LaTeCl [P4/nmm] was studied in GGA-PBE, where its volume equals 28.9 A^3/atom.